DFT results

Compound & Symmetry & Case & Method & Remark & Result \\
\hline
an extra Sb atom in amorphous Ru37Ta37N26 & - & relaxed from the largest voids, mean over sites & r²SCAN & a learned potential made the glass & Bader partial charge of antimony at the transition state of the lowest-activation-energy hop -0.03 e; volume assigned to antimony by Bader partitioning at the transition state of the lowest-activation-energy hop 20.8 Å3; Sb magnetic moment at the saddle point of the easiest hop 0 Bohr magnetons; minimum Sb–neighbour separation at the saddle point of the most facile hop 2.40 Å \\
Nb2N (diniobium nitride) & #162 & Sb(N) center, the lowest of the inequivalent sites & r²SCAN & - & net Bader charge of antimony -1.10 e; μ(Sb) 0 Bohr magnetons; relaxation volume 25.8 Å3; nearest Sb–Nb separation 2.54 Å; nearest Sb–N separation 3.15 Å \\
an extra Sb atom in amorphous Si3N4 & - & charge 0, mean over cells & r²SCAN & a learned potential made the glass & Bader charge of Sb at the transition state of migration 0.73 e \\
substitutional Sb on the Ta site in amorphous Ta50N32O18 & - & mean over sites & r²SCAN & a learned potential made the glass & QB(Sb) -0.11 e; V_Bader(Sb) 19.7 Å3; magnetic moment per Sb atom 0 Bohr magnetons; d_min(Sb–X), X = any neighbouring atom 2.38 Å \\
single interstitial Sb atom in a-TaB2 & - & relaxed from the largest voids, mean over sites & r²SCAN & a learned potential made the glass & Bader partial charge of antimony at the transition state of the lowest-activation-energy hop -0.07 e; volume assigned to antimony by Bader partitioning at the transition state of the lowest-activation-energy hop 19.3 Å3; Sb magnetic moment at the saddle point of the easiest hop 0 Bohr magnetons; minimum Sb–neighbour separation at the saddle point of the most facile hop 2.24 Å \\
an extra Sb atom in amorphous W36Si14N50 & - & relaxed from the largest voids, mean over sites & r²SCAN & a learned potential made the glass & Bader charge of Sb at its equilibrium site 0.61 e; V_Bader(Sb) at the energy minimum 21.2 Å3; Sb magnetic moment at the energy minimum 0 Bohr magnetons; nearest-neighbour distance from Sb at its equilibrium position 2.25 Å \\
single interstitial Sb atom in a-Pd80Si20 & - & relaxed from the largest voids, mean over sites & r²SCAN & a learned potential made the glass & Bader charge of Sb at its equilibrium site 0.66 e; V_Bader(Sb) at the energy minimum 17.0 Å3; Sb magnetic moment at the energy minimum 0 Bohr magnetons; nearest-neighbour distance from Sb at its equilibrium position 2.60 Å \\
WC (tungsten carbide) & #187 & Sb diffusion via vacancies, on W's site, paired with a vacancy of W & r²SCAN & - & net Bader charge of the Sb atom in the transition state 1.44 e; Sb magnetic moment at the saddle point 0 Bohr magnetons; relaxation volume at the saddle point 5.2 Å3; shortest Sb–C separation in the transition-state geometry 2.26 Å; shortest Sb–W separation in the transition-state geometry 2.83 Å \\
Au & Fm-3m & Sb migration by the vacancy mechanism, on Au's site, paired with a vacancy of Au & r²SCAN & - & net Bader charge of the Sb atom in the transition state 0.69 e; Sb magnetic moment at the saddle point 0 Bohr magnetons; relaxation volume at the saddle point 3.0 Å3; shortest Sb–Au separation in the transition-state geometry 2.66 Å \\
zinc-blende GaSb & F-43m & vacancy of Ga next to a vacancy of Sb, charge 0 & r²SCAN & - & avg. Bader charge (3 Sb sites, 3.0 Å from defect center) -0.20 e; avg. Bader charge (2 Ga sites, 3.8 Å from defect center) 0.30 e; Q_Ga (Bader, single atom at r = 3.9 Å from the defect centre) 0.31 e; avg. Bader charge (6 Ga sites, 4.5 Å from defect center) 0.29 e; avg. Bader charge (3 Ga sites, 5.3 Å from defect center) 0.29 e; avg. Bader charge (2 Sb sites, 5.5 Å from defect center) -0.33 e \\